- an O vacancy near the interface of SiO2 on 4H-SiC(11-20), 2.0 Å into the amorphous SiO2 from interface 1, at a site bonded to 2 Si: HSE06 hybrid DFT (remark: one site in one model; a metastable level; this method missed its lab check) (+2/+1) charge transition level above the VBM of 4H-SiC 0.06 eV, +2/+1 charge-transition level with respect to the 4H-SiC CBM, positive below it 3.07 eV, E(+2/+1) − E$_V$, with E$_V$ of amorphous SiO$_2$ 2.43 eV, CTL (+2/+1) depth below the a-SiO$_2$ CBM 5.05 eV